First-principles data

crystal; space group; system; functional; calculated band gap [eV]
Cs3Cl2Br; P-6m2; -0.8% uniaxial strain along [0001]; DFT-LDA; 4.47